Formula & Symmetry & System & Method & Remark & E$_{surf}$ [J/m^2] \\
\hline
CoBi3 & P2/c & (100) surface & r2SCAN+rVV10 & - & 0.29 \\
LiPt2Al & P21 & (10-1) surface & DFT-r2SCAN & - & 1.21 \\
double perovskite OsCrSr$_{2}$O$_{6}$ & R-3 & (2-1-13) surface & r2SCAN+U & may be polar & 1.57 \\
Pt$_{8}$Ni$_{8}$Sc$_{6}$Si$_{7}$ & Fm-3m & (311) surface & DFT-r2SCAN & - & 1.95 \\
OsW$_{3}$C$_{2}$ & P-6m2 & (0001) surface & DFT-r2SCAN & - & 3.09 \\
α-MoSi$_{2}$ & - & (001) surface & DFT-PBEsol & - & 2.63 \\
Heusler InFeCo$_{2}$ & - & (110) surface & DFT-r2SCAN & - & 1.70 \\
Sn$_{2}$Ir$_{11}$RhSc$_{2}$B$_{2}$ & Pmm2 & (101) surface & DFT-r2SCAN & - & 2.24 \\
keutschite (Cu$_{2}$AgAsS$_{4}$) & - & (110) surface & r2SCAN+rVV10 & may be polar & 0.54 \\
Cs$_{8}$CrO$_{5}$N$_{9}$F & P1 & (100) surface, ISPIN = 1 & r2SCAN+rVV10 & - & 0.22 \\
Mg5P3 & R-3m & (10-17) surface & r2SCAN+rVV10 & - & 0.49 \\
Ru$_{3}$TaB & Pm-3m & (100) surface & DFT-r2SCAN & - & 2.67 \\
CdLi$_{2}$Ge & Fm-3m & (331) surface & r2SCAN+D4 & - & 0.76 \\
GeS$_{2}$ & P-3m1 & (0001) surface & DFT-r2SCAN & - & 0.03 \\
NaTcO(AsO4) & Pnma & (112) surface & DFT-r2SCAN & may be polar & 0.72 \\
Ni$_{2}$CoV$_{3}$Si$_{3}$ & P2$_{1}$/c & (010) surface & DFT-r2SCAN & - & 2.69 \\
δ-WO$_{3}$ & - & (010) surface & DFT-r2SCAN & - & 0.65 \\
Be$_{2}$NiSc & R-3m & (11-26) surface, ISPIN = 1 & DFT-r2SCAN & - & 1.89 \\
W$_{2}$GeSi$_{3}$ & Pmma & (100) surface & DFT-r2SCAN & - & 2.24 \\
Mn$_{2}$TiZr & Fm-3m & (331) surface & DFT-r2SCAN & perhaps lowered by a distortion & 1.53 \\
MnCs$_{4}$Cl$_{6}$ & R-3c & (01-12) surface & r2SCAN+U+rVV10 & - & 0.30 \\
Pb$_{3}$NbZr$_{8}$C$_{6}$ & P6$_{3}$/mcm & (0001) surface & DFT-r2SCAN & - & 1.52 \\
TiHfLa$_{3}$LiO$_{9}$ & P-1 & (11-4) surface & DFT-r2SCAN & - & 1.18 \\
Ge$_{3}$Te$_{2}$Se & P-3m1 & (10-13) surface & r2SCAN+rVV10 & perhaps lowered by a distortion & 0.35 \\
MnMo$_{6}$Ti & R-3m & (21-31) surface & DFT-PBEsol & - & 3.18 \\
CoBr2 & Pnma & (610) surface & r2SCAN+rVV10 & - & 0.36 \\
B$_{6}$P & R-3m & (10-10) surface & DFT-r2SCAN & - & 3.45 \\
Tl$_{6}$SeS$_{2}$ & P31m & (0001) surface & r2SCAN+rVV10 & - & 0.21 \\
CaFeSnP$_{3}$O$_{12}$ & R3c & (11-26) surface & r2SCAN+U & perhaps lowered by a distortion & 0.93 \\
ZrNb3Fe8 & I-42d & (105) surface & DFT-r2SCAN & - & 2.68 \\
Cu$_{2}$P & Fm-3m & (110) surface & r2SCAN+rVV10 & - & 1.26 \\
NiFeP & P-62m & (10-10) surface & DFT-r2SCAN & - & 1.60 \\